Computed values

Formula  Symmetry  System  Functional  Remark  E_vac − E_VBM [eV]
Pb3Sn2S2Se3(11-20) slab  R3m  6.3-Å-thick slab  DFT-PBEsol  doubtful: the cells may differ in a second way, such as a distortion that only some of them made, so their differences needn't come from the stated change  4.32
ordered Mg0.75Zn0.25O(1 0 0) slab  Imm2  5.2-Å-thick slab  DFT-r2SCAN  -  5.29